Simulation summary

When a neutral Zn-on-Br antisite in RbZn2BO3Br2 (R32) (36-atom cell) is calculated with r²SCAN, the net μ_spin per cell is 1 μ_B and the highest spin moment of any atom is 0.150 μ_B.
We ran vdW-DF on a neutral vacant W site in WLuO4Cl (P-1, triclinic) (28 atoms/cell) and found that its net μ_spin per cell is 2 μ_B and its highest spin moment of any atom is 1.022 μ_B.
We ran r²SCAN on S incorporated on the O sublattice (site 1 of 4) in NiMgP2O7 (C2, monoclinic) (on 1 of 21 sublattice sites) and found that its net μ_spin per cell is 6 μ_B and its highest spin moment of any atom is 1.739 μ_B.
We ran GGA-PBEsol on Sr incorporated on the La sublattice (site 2 of 2) in alpha-W2La2O9 (on 1 of 4 sublattice sites) and found that its net μ_spin per cell is 1 μ_B and its highest spin moment of any atom is 0.393 μ_B.
When Mn substituting for Zn (site 3 of 4) in Cd3Zn4O7 (Cm) (1 in 12) is calculated with r2SCANh, the net μ_spin per cell is 5 μ_B and the highest spin moment of any atom is 4.236 μ_B.
When N incorporated on the O sublattice in CoCdC2O6 (R-3, rhombohedral) (on 1 of 24 sublattice sites) is calculated with GGA-PBEsol, the net μ_spin per cell is 13 μ_B and the highest spin moment of any atom is 2.616 μ_B.
When a neutral Se-on-Bi antisite (site 1 of 2) in Pb7Bi4Se13 (P-1) (48-atom cell) is calculated with r2SCAN+rVV10 (remark: doubtful), the net μ_spin per cell is 0.111 μ_B and the highest spin moment of any atom is 0.027 μ_B.
When As substituting for Si in TaIrSi (F-43m) (1 in 16) is calculated with mTASK (remark: doubtful: the moment doesn't fit the electron count, so bands are partly filled on this k-mesh), the net μ_spin per cell is 0.756 μ_B and the highest spin moment of any atom is 0.052 μ_B.
When P incorporated on the O sublattice (4-fold site) in monoclinic TaBiBa2O6 (on 1 of 18 sublattice sites) is calculated with r²SCAN, the net μ_spin per cell is 1 μ_B and the highest spin moment of any atom is 0.549 μ_B.
When a neutral vacant H site (site 3 of 3) in LiH3NI (P2_1, monoclinic) (24 atoms/cell) is calculated with r2SCAN+D3(BJ)-ATM, the net μ_spin per cell is 1 μ_B.
We ran r²SCAN on Ru incorporated on the Nb sublattice in fergusonite lutetium niobate (C2/c, monoclinic) (25% Ru doping) and found that its net μ_spin per cell is 1 μ_B and its highest spin moment of any atom is 0.542 μ_B.
When Rh substituting for Sn in Sr2SnO4 (Cmce) (1 in 4) is calculated with PBEsol+SOC (remark: doubtful: the moment doesn't fit the electron count, so bands are partly filled on this k-mesh), the net μ_spin per cell is 0.653 μ_B, the highest spin moment of any atom is 0.338 μ_B and the maximum on-site orbital magnetic moment (absolute value) is 0.021 μ_B.
We ran HSE06 on Cu incorporated on the Mn sublattice (5-fold site) in Mn4N3 (I4/mmm, tetragonal) (on 1 of 20 sublattice sites) and found that its net μ_spin per cell is 2.804 μ_B and its highest spin moment of any atom is 3.757 μ_B.
We ran GGA-PBEsol on Sb substituting for Mg in Mg6SiO8 (Fm-3m) (1 in 12) (remark: doubtful) and found that its net μ_spin per cell is 0.292 μ_B and its highest spin moment of any atom is 0.051 μ_B.
We ran r²SCAN on Zn incorporated on the Sc sublattice in wolframite-type scandium tantalate (P2/c, monoclinic) (on 1 of 4 sublattice sites) and found that its net μ_spin per cell is 1 μ_B and its highest spin moment of any atom is 0.124 μ_B.
We ran LDA on Mn incorporated on the Fe sublattice in FeAsO4 (ferric arsenate) (C2, monoclinic) (on 1 of 4 sublattice sites) and found that its net μ_spin per cell is 1 μ_B and its highest spin moment of any atom is 4.006 μ_B.